DFT results

Crystal & Symmetry & Functional & Result \\
\hline
tetragonal Mo$_{2}$NiRh & P4/mmm, tetragonal & HSE & lowest optical phonon at the zone centre (negative if imaginary) 134.2 cm⁻¹ \\
rhombohedral N$_{2}$O$_{2}$Pt & R-3m, rhombohedral & DFT-LDA & mean electron effective mass 2.96 m_e \\